Formula	Space group	System	Method	Remark	Result	experiment
orthorhombic NbPdSi	Pnma, no. 62	Au$_\text{Pd}$ defect, 1 in 8	DFT (r2SCAN)	-	unit-cell edge length a 6.477 Å; cell parameter along the b axis 3.753 Å; c 7.495 Å; ⟨d⟩ from the doped site to its 4 NNs 2.498 Å; volume change per atom 0.830 %	-
tetragonal Ta$_{4}$NiAl	P4/mcc, no. 124	Sn$_\text{Al}$ defect, 1 in 4	DFT (r2SCAN)	-	unit-cell edge length a 6.323 Å; c 4.987 Å; ⟨d⟩ from the doped site to its 10 NNs 2.778 Å; volume change per atom 1.650 %	-
orthorhombic MnSnSb$_{2}$O$_{8}$	Cmmm, no. 65	-	DFT (r2SCAN)	not the ground state	unit-cell edge length a 6.580 Å; cell parameter along the b axis 6.854 Å; c 6.319 Å	-
rhombohedral RbNbCl$_{6}$	R$\bar{3}$m, no. 166	S$_\text{Cl}$ defect, 1 in 24	DFT (PBEsol)	-	unit-cell edge length a 9.563 Å; c 8.654 Å; d$_{avg}$ (doped site to nearest atom) 2.327 Å; volume change per atom -0.939 %	-
rhombohedral As$_{3}$Se$_{2}$	R$\bar{3}$m, no. 166	P$_\text{As}$ defect (3-fold site), 1 in 21	r²SCAN+D3(BJ)	-	unit-cell edge length a 3.646 Å; c 29.12 Å; ⟨d⟩ from the doped site to its 3 NNs 2.376 Å; volume change per atom -0.353 %	-
AgAl	C2/m	-	DFT (r2SCAN)	-	unit-cell edge length a 9.521 Å; cell parameter along the b axis 3.935 Å; c 8.190 Å	-
D03 Fe$_{3}$Al	-	Be$_\text{Fe}$ defect (next to 4 Al and 4 Fe), 1 in 24	DFT (PBEsol)	-	unit-cell edge length a 5.649 Å; ⟨d⟩ from the doped site to its 8 NNs 2.441 Å; volume change per atom -0.677 %	-
tetragonal B$_{3}$As$_{2}$Sb	I$\bar{4}$m2, no. 119	-	DFT (r2SCAN)	-	unit-cell edge length a 3.494 Å; c 14.88 Å	-
monoclinic YPd$_{6}$Cu$_{6}$	C2/m, no. 12	In$_\text{Pd}$ defect (site 3 of 3), 1 in 12	DFT (r2SCAN)	-	unit-cell edge length a 9.884 Å; cell parameter along the b axis 8.819 Å; c 4.981 Å; ⟨d⟩ from the doped site to its 14 NNs 2.885 Å; volume change per atom 1.560 %	-
cubic Ba$_{2}$MgMoO$_{6}$	Fm$\bar{3}$m, no. 225	Sb$_\text{Mg}$ defect, 1 in 4	DFT (r2SCAN)	-	unit-cell edge length a 8.122 Å; ⟨d⟩ from the doped site to its 6 NNs 1.981 Å; volume change per atom 1.014 %	-
Sc$_{2}$HfGa	-	(110) film, about 9 Å thick (on the ordered crystal's own axes)	DFT (PBEsol)	-	unit-cell edge length a 4.512 Å; cell parameter along the b axis 7.984 Å; avg. NN distance r$_{NN}$ 2.899 Å; geometric thickness (center to center of the outermost atoms) 6.834 Å	-
hexagonal Ba$_{5}$Ga$_{2}$Al$_{3}$Sn	P$\bar{6}$m2, no. 187	Cd$_\text{Ga}$ defect, 1 in 6	DFT (r2SCAN)	-	unit-cell edge length a 6.070 Å; c 11.11 Å; ⟨d⟩ from the doped site to its 3 NNs 2.784 Å; volume change per atom 1.897 %	-
triclinic Pd$_{5}$Au$_{4}$Ag$_{2}$	P$\bar{1}$, no. 2	-	DFT (r2SCAN)	-	unit-cell edge length a 4.914 Å; cell parameter along the b axis 4.943 Å; c 7.494 Å	-
orthorhombic Ba$_{2}$PdZn$_{4}$Ge$_{3}$	C222, no. 21	-	DFT (r2SCAN)	-	unit-cell edge length a 6.326 Å; cell parameter along the b axis 6.382 Å; c 10.54 Å	-
triclinic H$_{8}$CdCuO$_{4}$Cl$_{4}$	P$\bar{1}$, no. 2	-	DFT (PBEsol)	-	unit-cell edge length a 3.985 Å; cell parameter along the b axis 6.978 Å; c 8.425 Å	-
U2N3	P-3m1	-	DFT (PBEsol)	-	unit-cell edge length a 3.659 Å; c 5.668 Å; theoretical density 13.09 g/cc; avg. NN distance r$_{NN}$ 2.275 Å; minimum interatomic distance 2.215 Å	a = 3.69, c = 5.83 Å (hexagonal), density = 12.24 g/cm³ (β, hexagonal, theoretical density)
TaSi2	P3212	Lu substituting for Ta, 1 in 9	DFT (r2SCAN)	-	unit-cell edge length a 4.805 Å; c 6.615 Å; ⟨d⟩ from the doped site to its 10 NNs 2.754 Å; volume change per atom 1.959 %	-
La3SO3	R-3	-	DFT (r2SCAN)	-	unit-cell edge length a 7.016 Å; c 20.79 Å	-
monoclinic PtBr$_{2}$I$_{2}$	C2/m, no. 12	Cr$_\text{Pt}$ defect, 1 in 5	r²SCAN+D3(BJ)	-	unit-cell edge length a 8.297 Å; cell parameter along the b axis 9.106 Å; c 3.961 Å; ⟨d⟩ from the doped site to its 6 NNs 2.646 Å; volume change per atom -0.448 %	-
Zr$_{2}$TaSe$_{6}$	-	sheet	DFT (r2SCAN)	-	unit-cell edge length a 6.406 Å; geometric thickness (center to center of the outermost atoms) 3.186 Å	-
tetragonal Lu$_{2}$MoO$_{6}$	I$\bar{4}$2m, no. 121	Sc$_\text{Lu}$ defect, 1 in 8	hybrid DFT (HSE06)	-	unit-cell edge length a 4.001 Å; c 15.06 Å; ⟨d⟩ from the doped site to its 6 NNs 2.162 Å; volume change per atom -1.397 %	-
tetragonal Ti$_{4}$Ru$_{5}$Al	P4/mmm, no. 123	Hf$_\text{Ti}$ defect (14-fold site), 25% Hf	DFT (r2SCAN)	-	unit-cell edge length a 3.093 Å; c 15.37 Å; ⟨d⟩ from the doped site to its 14 NNs 2.901 Å; volume change per atom 3.536 %	-
triclinic Sc$_{6}$As$_{2}$P$_{3}$S	P$\bar{1}$, no. 2	Y$_\text{Sc}$ defect (next to 1 As, 3 P and 2 S), 1 in 18	DFT (r2SCAN)	-	unit-cell edge length a 3.797 Å; cell parameter along the b axis 7.607 Å; c 8.503 Å; ⟨d⟩ from the doped site to its 6 NNs 2.753 Å; volume change per atom 1.171 %	-
Y8PtP3Te4	R-3m	-	DFT (r2SCAN)	-	unit-cell edge length a 8.331 Å; c 21.05 Å	-
rhombohedral Ba$_{8}$Pd$_{3}$Cu	R$\bar{3}$m, no. 166	Pt$_\text{Pd}$ defect, 1 in 6	DFT (r2SCAN)	-	unit-cell edge length a 9.258 Å; c 22.79 Å; ⟨d⟩ from the doped site to its 6 NNs 3.136 Å; volume change per atom -0.130 %	-
tetragonal Ba$_{2}$As	I4/mmm, no. 139	P$_\text{As}$ defect, 1 in 10	DFT (r2SCAN)	-	unit-cell edge length a 5.021 Å; c 17.98 Å; ⟨d⟩ from the doped site to its 9 NNs 3.506 Å; volume change per atom -0.557 %	-
LaRhGa5	P4/mmm	Zn substituting for Ga (12-fold site), 1 in 20	DFT (r2SCAN)	-	unit-cell edge length a 4.403 Å; c 7.014 Å; ⟨d⟩ from the doped site to its 12 NNs 3.095 Å; volume change per atom -0.081 %	-
monoclinic ScIn$_{2}$Ga$_{2}$N$_{5}$	Cm, no. 8	Al$_\text{In}$ defect (site 2 of 2), 1 in 6	DFT (r2SCAN)	-	unit-cell edge length a 11.02 Å; cell parameter along the b axis 3.336 Å; c 8.226 Å; ⟨d⟩ from the doped site to its 4 NNs 1.913 Å; volume change per atom -2.628 %	-
tetragonal Ba$_{2}$In$_{7}$Al	P$\bar{4}$m2, no. 115	-	DFT (r2SCAN)	-	unit-cell edge length a 4.947 Å; c 12.04 Å	-
tetragonal ZnInAlTe$_{4}$	I$\bar{4}$, no. 82	Hf$_\text{In}$ defect, 1 in 5	DFT (r2SCAN)	-	unit-cell edge length a 6.238 Å; c 11.88 Å; ⟨d⟩ from the doped site to its 4 NNs 2.780 Å; volume change per atom 0.439 %	-
MgCu2SnTe4	I-42m	Hf substituting for Sn, 1 in 4	DFT (r2SCAN)	-	unit-cell edge length a 6.234 Å; c 12.34 Å; ⟨d⟩ from the doped site to its 4 NNs 2.745 Å; volume change per atom -0.058 %	-
tetragonal Co$_{2}$Pd	I4/mmm, no. 139	Cu$_\text{Pd}$ defect, 11.1% Cu	DFT (PBEsol)	-	unit-cell edge length a 2.591 Å; c 10.54 Å; ⟨d⟩ from the doped site to its 12 NNs 2.598 Å; volume change per atom -1.047 %	-